First-principles data

Compound	Symmetry	Case	Method	Remark	Result
triclinic Ir4Pt4Cu3Ni3	No. 1	-	r²SCAN+rVV10	-	volume 13.1 Å³/atom
monoclinic Ga3AlN2As2(010) slab	No. 8	8.9 Å film	MS0	doubtful: it includes the strain energy of another functional's geometry	surface energy -0.01 J/m2